First-principles data

[PBEsol] (101)-oriented alpha-cristobalite SiO2 with 4.9 Q3 Si-OH surface sites per nm², band of the antisymmetric N-C stretch of CH2 bonded to C and N (mixed with the skeletal bend at CH2 bonded to two C; one mode per cell) at the reacting site after the step O-H* + SiMe3(NC4H8) → O-SiMe2(NC4H8)* + CH4, cell area 1.6 nm² (remark: not checked against measurements; the product may have lower forms): infrared intensity (per cell, field normal to the surface) = 47 km/mol